Simulation summary

With LDA, we obtain for MgSnO$_{2}$ (space group #99) (remark: doubtful: it includes the strain energy of another functional's geometry) a formation energy of -2.0 eV per atom. With AM05, we obtain for CoPt (space group #221) a magnetic moment per atom of 1.1 μ_B/atom. When CoPt (tetragonal, P4/mmm) is measured, the saturation moment per atom is 1.18 μB. With PBEsol, we obtain for ordered Mg$_{0.75}$Zn$_{0.25}$O (space group #123) a total energy with respect to the R$\bar{3}$m structure of -4.17 meV per atom. Calculations on a sheet of HfSSe with LAK (remark: doubtful) yield an electron affinity (EA) of 4.8 eV. With PBEsol, we obtain for NbNiAl$_{2}$ (space group #119) a density of electronic states g(E) within roughly 0.2 eV on either side of the Fermi level of 0.854 states/eV per atom, a ⟨v$_{F}$⟩ of 2.904 10⁵ m/s, a polycrystalline shear modulus in the Voigt-Reuss-Hill approximation of 48.79 GPa, a Young's modulus (Voigt–Reuss–Hill average) of 132.2 GPa, an elastic stiffness coefficient c$_{11}$ of 192.0 GPa and an elastic stiffness coefficient c$_{12}$ of 160.9 GPa. With revTPSS, we obtain for KBiTi$_{2}$O$_{6}$ (space group #123) (remark: doubtful: it includes the strain energy of another functional's geometry) a formation energy of -2.4 eV per atom. With PBEsol, we obtain for Ti$_{2}$CoAl$_{3}$ (space group #99) a computed E$_{g}$ of 0.0 eV. Calculations on ZrTa2W3C6 (space group Cm) (-1.6% uniaxial strain along [010]) with PBE yield a computed E$_{g}$ of 0.0 eV. With PET-OMat-S (machine-learned potential), we obtain for ordered Ge$_{0.25}$Si$_{0.75}$ (space group #115) a volume of 21 A^3/atom. Calculations on BSb (space group #187) with rev-vdW-DF2 yield a compression modulus of 48 GPa. Calculations on ordered CdS$_{0.5}$Se$_{0.5}$ (space group #115) (+1.5% isotropic strain within the (001) plane) with PBE0@PBE yield a computed direct band gap of 2.297 eV. With SevenNet-l3i5 (machine-learned potential), we obtain for RuCuAl4 (space group Cmmm) (-1% biaxial strain in the (100) plane) a volume of 14 A^3/atom. With PET-OMAD-S (machine-learned potential), we obtain for ordered GeSe$_{0.5}$Te$_{0.5}$ (space group #166) (remark: without LO-TO splitting) a highest-frequency Γ mode without LO–TO splitting of 165 cm⁻¹. With PET-OMat-S (machine-learned potential), we obtain for ZrTiCrC (space group P-6m2) a lowest Γ-point phonon frequency excluding acoustic modes (imaginary reported as negative) of 50.22 cm⁻¹. With rev-vdW-DF2, we obtain for AlB$_{3}$As$_{4}$ (space group #44) (under 1.5 GPa) (remark: doubtful: the average over energy may be far from the value at the Fermi level itself, and can even change the other way) a density of electronic states g(E) within roughly 0.4 eV on either side of the Fermi level of 0.160 states/eV per atom. Calculations on In2Al2AsSb3 (space group Pmm2) with r²SCAN yield a computed direct band gap of 0.720 eV. Calculations on Sn$_{3}$HfO$_{8}$ (space group #148) with r²SCAN (remark: doubtful: it includes the strain energy of another functional's geometry) yield a formation energy of -2.3 eV per atom. With PBE, we obtain for BaIn4Si3 (space group P4/mmm) (+1.6% uniaxial strain along [100]) a density of electronic states g(E) within roughly 0.2 eV on either side of the Fermi level of 0.477 states/eV per atom, an E$_{strain}$ of 0.302 meV per atom and an applied uniaxial stress (σ > 0 for tension) of 0.201 GPa. Calculations on an isolated sheet of W$_{3}$S$_{5}$Se (uniaxial Δa/a$_{0}$ = +1.5%, with a the shortest lattice vector) with PBEsol yield an average electron effective mass of 0.31 m0. With PBE, we obtain for ZnGeN$_{2}$ (space group #160) a compression modulus of 141 GPa. With MACE-MPA-0 (machine-learned potential), we obtain for NaZnP (space group #129) a compression modulus of 46 GPa. Calculations on BaGe (space group #63) (uniaxially strained by +2% along [001]) with PBEsol yield a longest Ge–neighbour distance in the first coordination sphere of 2.650 angstrom and an avg. transverse strain ε$_{T}$ of -0.414 %. Calculations on NbW$_{3}$S$_{7}$Se (space group #156) with LDA (VWN) yield a density of electronic states g(E) within roughly 0.4 eV on either side of the Fermi level of 0.191 states/eV per atom. Calculations on příbramite (CuSbSe$_{2}$) (-3% (010) biaxial strain, out-of-plane dimension fixed) with PW91 yield an E$_{strain}$ of 16.16 meV per atom and a mean biaxial stress (tension positive) of -3.820 GPa. With PBE, we obtain for GaVO$_{4}$ (space group #65) a formation energy of -2.1 eV per atom. Calculations on SnSi7C8 (space group P3m1) (-3% uniaxial strain along [0001], other dimensions held) with PBEsol yield a lowest Γ-point phonon frequency excluding acoustic modes (imaginary reported as negative) of 76.17 cm⁻¹, a one-third of the trace of the high-frequency dielectric tensor of 7.435, a long-wavelength index of refraction (isotropic average) of 2.727 and an optical birefringence (extraordinary minus ordinary) of 0.052. Calculations on W$_{2}$MoO$_{9}$ (space group #65) (+3.6% (001) biaxial strain, out-of-plane dimension fixed) with PBE (remark: doubtful: the gap is so narrow that the bands may be inverted) yield an average electron effective mass of 0.24 m0. With PET-OMat-S (machine-learned potential), we obtain for L12 TiCo3 (space group Pm-3m) a polycrystalline shear modulus in the Voigt-Reuss-Hill approximation of 79.30 GPa, a Young's modulus (Voigt–Reuss–Hill average) of 207.0 GPa, an elastic stiffness coefficient c$_{11}$ of 225.9 GPa, an elastic stiffness coefficient c$_{12}$ of 152.4 GPa and an elastic stiffness coefficient c$_{44}$ of 132.0 GPa. Calculations on K$_{2}$Li$_{3}$GaO$_{4}$ (space group #14) (-0.8% isotropic strain within the (001) plane) with PBE yield a longest K–neighbour distance in the first coordination sphere of 3.104 angstrom and a lattice strain perpendicular to the (001) planes of 0.543 %. With PBEsol, we obtain for ordered CuIn$_{0.5}$Al$_{0.5}$O$_{2}$ (space group #44) (-2% isotropic strain within the (100) plane) a directionally averaged hole effective mass (harmonic mean) of 2.756 m0, an E$_{strain}$ of 11.47 meV per atom and a mean biaxial stress (tension positive) of -7.703 GPa. Calculations on Ba$_{2}$SrTi$_{3}$O$_{9}$ (space group #123) (uniaxially strained by +1% along [001]) with r²SCAN yield a computed direct band gap of 2.370 eV. Calculations on AlBiFe₂O₆ (space group R3, no. 146) (+1.5% uniaxial strain along [0001]) with HSE06 yield a magnetic moment per atom of 0.0 μ_B/atom.